Computed values

With PBE0-D3(BJ)//ωB97X-D3(BJ), we obtain for the gas-phase dissociative electron attachment e⁻ + BCl2(iPr-amd) → BCl2 + iPr-amd⁻ (iPr-amd: N,N'-diisopropylacetamidinato) (remark: not checked against measurements) a thermochemical reaction threshold ΔE(0 K) of 3.54 eV.
Calculations on the reaction Si-O + HBr → Si-Br + H-O of one molecule with one Si-O bond in fluorine-doped silicate glass (SiOF) with 7 at% F (Si36F8O68 supercell) (for one representative 1.62 Å Si–O bond, attacked Si coordinated by 4 O, leaving O by 2 Si, Si–O–Si angle 150°) with r2SCAN on r2SCAN+rVV10 geometries (remark: barely checked against measurements; the glass is a bond-switching model; probably about 0.2 eV too low, to judge by coupled cluster on molecules) yield a transition-state energy relative to the gas-phase molecule and pristine glass of 1.92 eV and an Ea (from the molecule's lowest state next to the bond) of 1.73 eV.
Calculations on the reaction of HF with Si(NH2)3–NHBH2 (model compound for SiBN) that cleaves the Si–N linkage in aqueous solution (plus 3 explicit H2O, etchant conc. 1 M, proceeding associatively) with B3LYP-D4/C-PCM (remark: this method missed its lab check; probably overstates the barrier, as another protonated group would leave first; ωB97M-V's Si-N barriers are far below those from measured etch rates) yield a Gibbs free energy at 25 °C of the upper point relative to the lower point (points taken from the ωB97M-V barrier) of 92.4 kJ/mol.
Calculations on Ru_i in amorphous Ge2As3Se5 (q = 0, cell-to-cell mean) with HSE06 on r2SCAN geometries (remark: not checked against measurements; a learned potential made the glass; the guest binds to a flaw of the glass in some cells; the glass settles at the lowest site, which raises the barrier; a lower path may be missing) yield a ΔE‡ for 10 Å migration from the lowest-energy site of 2.53 eV.
Calculations on germanium ad-atom on a single freestanding sheet of 2H-phase MoSe2 with HSE06 yield a stable charge state at midgap Fermi level of 0.00 e, a highest thermodynamically stable charge state of 2 e and a lower limit of the stable charge-state range of 0.00 e.
Calculations on substitutional W on the Si site at the C core of the basal 90° Shockley partial dislocation in silicon carbide (P63mc) (4H polytype, Burgers vector 1/3⟨1-100⟩, line along ⟨11-20⟩, glide plane (0001), core structure: glide set, with the double-period reconstruction, one defect per 12.3 Å of line) with HSE06 on r2SCAN geometries (remark: the same calculation in r2SCAN missed its lab check in Si) yield a defect–dislocation interaction energy, attraction counted as positive, Fermi energy 0.49 eV above the valence band edge of 0.80 eV and a defect–dislocation interaction energy, attraction counted as positive, Fermi energy 2.91 eV above the valence band edge of 2.83 eV.
With LAK on r2SCAN geometries, we obtain for an H atom (neighbours Zn at 1.61 Å (which has 3 O), In at 1.85 Å (5 O); nearest O at 2.39 and 2.66 Å) at interstitial H (charge -1; as H on metal; nearest metals Zn at 1.6 Å, In at 1.9 Å, In at 3.1 Å, In at 3.3 Å and Zn at 3.5 Å) in amorphous In-Ga-Zn oxide (In:Ga:Zn = 2:1:3) (remark: such values missed their lab check, which had only other elements; a learned potential made the glass; usually not the lowest form at this charge) a ²H quadrupole coupling constant C_Q of 0.091 MHz and an EFG tensor asymmetry of 0.11.
With PBEsol, we obtain for the 180° domain wall on (110) in polar orthorhombic (Pca21) Hf0.75Zr0.25O2 (a twin that exchanges a and b, by the operation (b,-a,-c), cations ordered with one Zr in each 12-atom cell) (remark: not checked against measurements; the cell's two walls differ) a DW energy of 513.8 mJ/m² and an areal energy barrier for the whole domain wall to move by one step, oxygen not leaving its cation tetrahedron of 96.7 mJ/m².